We ran r²SCAN+rVV10 on intermetallic Pt6Ir4AlCo (space group Amm2) (remark: not the ground state; doubtful: it includes the strain energy of another functional's geometry) and found that its energy relative to the composition-weighted average of Pt3Ir2Al and Pt3Ir2Co in their Cmmm forms is -1.128 meV per atom.